DFT results

With GGA-PBEsol, we obtain for a magnesium dopant on a manganese site in MnPtNi6 [Fm-3m, no. 225] (substitution level 1/4) a N(E) within ~0.4 eV of EF of 1.206 states/eV per atom, a spin polarisation near the Fermi level of -30.65 %, a total spin moment per cell of 24.87 Bohr magnetons and a maximum atom-resolved spin moment of 3.421 Bohr magnetons.